Computed values

crystal & method & harmonic average of the effective mass of holes over crystal directions [mₑ] \\
\hline
c-boron nitride & r2SCAN+D3(BJ) & 0.503 \\